{"compound": "an O vacancy with added H near the interface of amorphous HfO2 on amorphous Al2O3", "system": "1.9 Å into the amorphous Al2O3 from interface 1", "method": "HSE06", "remark": "one site in one model; not checked against measurements", "H binding energy at fixed charge state q = +1 (free-atom reference, positive = bound) [eV]": 3.87, "energy required to remove the H atom to a free atom, with the Fermi level at the CBM of amorphous HfO2 [eV]": 1.77}
{"compound": "B on Si's site with added H near the interface of pseudomorphic Si0.75Ge0.25 on Si(001)", "system": "3.4 angstroms inside the silicon from interface 1", "method": "HISS", "remark": "one site in one model; the passivant doesn't stay bonded at the defect; not checked against measurements", "H binding energy at fixed charge state q = -1 (free-atom reference, positive = bound) [eV]": 0.18}
{"compound": "an O vacancy with added H near the interface of amorphous ZrO2 on amorphous Al2O3", "system": "1.8 Å into the amorphous ZrO2 from interface 1", "method": "HISS", "remark": "one site in one model; not checked against measurements", "H binding energy at fixed charge state q = +1 (free-atom reference, positive = bound) [eV]": 3.39, "energy required to remove the H atom to a free atom, with the Fermi level at the CBM of amorphous ZrO2 [eV]": 2.82}
{"compound": "V_N–H pair near the Si3N4/Al0.25Ga0.75N heterointerface on the polar faces", "system": "a-Si3N4/Al0.25Ga0.75N(000-1) N-face, interface 2, 1.4 Å into the a-Si3N4", "method": "HSE06", "remark": "one site in one model; not checked against measurements", "H binding energy at fixed charge state q = +1 (free-atom reference, positive = bound) [eV]": 0.80, "H binding energy at fixed charge state q = 0 (free-atom reference, positive = bound) [eV]": 3.63, "binding energy with respect to free atomic hydrogen for a Fermi level at the Al0.25Ga0.75N conduction-band edge (positive means favourable) [eV]": 2.32}
{"compound": "C_O with added H near the a-HfO2/a-InGaZnO4 interface", "system": "within non-crystalline InGaZnO4, 3.1 Å from interface no. 1", "method": "r2SCAN", "remark": "one site in one model; includes a wider rearrangement of the stack; the passivant doesn't stay bonded at the defect; not checked against measurements", "H binding energy at fixed charge state q = -1 (free-atom reference, positive = bound) [eV]": 4.32}
{"compound": "Au on Si's site with added H near the interface of SiO2 on Si0.75Ge0.25(001) strained to Si", "system": "3.6 Å into the Si0.75Ge0.25 from interface 1", "method": "r2SCAN", "remark": "one site in one model; not checked against measurements", "binding energy with respect to free atomic hydrogen for a Fermi level at the Si0.75Ge0.25 conduction-band edge (positive means favourable) [eV]": 2.00}
{"compound": "Mg_Ga with added H near the a-HfO2/a-InGa3Zn2O8 interface", "system": "within non-crystalline InGa3Zn2O8, 2.9 Å from interface no. 1", "method": "r2SCAN", "remark": "one site in one model; its depth differs with its charge; not checked against measurements", "E_bind of H (isolated-atom reference, positive = stable against loss of the atom), EF at the amorphous InGa3Zn2O8 VBM [eV]": 4.94}
{"compound": "H-decorated O vacancy near the Al2O3 interface on the In-terminated InAs(001) surface", "system": "0.4 Å into the amorphous Al2O3 from interface 1, the upper cation-terminated (001) face of InAs against Al2O3", "method": "HISS", "remark": "one site in one model; includes a wider rearrangement of the stack; a lower structure may be missing; not checked against measurements", "binding energy with respect to free atomic hydrogen for a Fermi level at the InAs conduction-band edge (positive means favourable) [eV]": 2.48}